Computed values

derived from the RPA on the volume (on r²SCAN's orbitals) run on La3Si4Th3 (Amm2) finished: RPA partial density of Th = 4.37 g cm⁻³
derived from the RPA on the volume (on r²SCAN's orbitals) run on FeN3Th2 (Immm) finished: RPA partial density of Th = 8.81 g cm⁻³
derived from the RPA on the volume (on r²SCAN's orbitals) run on B2Os2Th (Fddd) finished: RPA partial density of Th = 5.11 g cm⁻³